First-principles data

tetragonal Al3Fe4B2 (P4/mmm), silicon substitutional on aluminum (Si_{Al}) (next to 2 Al, 4 B and 8 Fe), 1 in every 12 substituted by DFT-HSE06 (remark: doubtful: it includes the strain energy of another functional's geometry) → ΔE_sub 0.0 eV
Ge3Si2 (C2/c), Ga substituting for Ge (site 1 of 3), 1 in 18 by LAK (remark: doubtful: it includes the strain energy of another functional's geometry) → ΔE_sub 0.5 eV